* β-Si3N4(0001) with 6.0 F and 6.0 NH per nm², etch step (*N)2(*NH)SiF + HF(g) + NH3(g) → (*N)(*NH)SiF2 + *NH + NH3(g) (HF breaking the Si-N back bond (to *N), with NH3 as the proton's relay), 1.50 nm² cell: transition-state theory on HSE06-D3(BJ)//r2SCAN+rVV10 with a CCSD(T) cluster correction (remark: r2SCAN+rVV10 missed its lab check on barriers) log₁₀ of the surface reaction rate constant k (s⁻¹) from the adsorbed state at 25 °C -9.8, log₁₀ of the surface reaction rate constant k (s⁻¹) from the adsorbed state at 250 °C -0.5, log₁₀ of the surface reaction rate constant k (s⁻¹) from the adsorbed state at 600 °C 4.4
* α-quartz SiO2(0001) with 9.7 geminal silanols per nm², etch step (*O)2Si(OH)2 + HF(g) + NH3(g) → (*O)SiF(OH)2 + *OH + NH3(g) (HF breaking the Si-O back bond, with NH3 as the proton's relay), 1.44 nm² cell: transition-state theory on rev-vdW-DF2//r2SCAN+rVV10 (remark: r2SCAN+rVV10 missed its lab check on barriers; a lower path may exist; the products lie above the transition state) log10 k (k in s⁻¹) at 25 °C, starting from the adsorbed state -15.0, log10 k (k in s⁻¹) at 250 °C, starting from the adsorbed state -3.1, log10 k (k in s⁻¹) at 600 °C, starting from the adsorbed state 3.2
* H-passivated Si(001)-2×1, reaction GeH3SiH3(g) + H* → GeH3* + SiH4(g) (exchange with a surface group; the molecule's Ge atom gives one of its own H atoms to the leaving group, and takes the surface's) at a surface Si atom, computational cell spanning 2.36 nm^2: transition-state theory on HSE06-D3(BJ)//r2SCAN+rVV10 with a CCSD(T) cluster correction (remark: not checked against measurements) log10 k for the surface reaction of the adsorbed reactant (k in s⁻¹, 800 °C) 5.2, log10 k for the surface reaction of the adsorbed reactant (k in s⁻¹, 1000 °C) 6.5